First-principles data

cubic MgSe (100) on a cubic RuS₂ (100) substrate; r2SCAN+rVV10; interface separation energy 1.43 J m-2; minimum atom–atom distance between film and substrate 2.47 Å; interfacial dipole -0.987 eV